Calculated properties

| formula | space group | system | functional | mean Fermi velocity [×10⁵ m/s] |
|---|---|---|---|---|
| CaCuSn | Imm2 | relaxed using the r2SCAN functional, a the shortest axis and b the longest | r2SCAN meta-GGA | 5.50 |
| YMg$_{2}$Cu$_{9}$ | P6$_{3}$/mmc | structure optimized with r2SCAN | HSE06 hybrid DFT | 6.90 |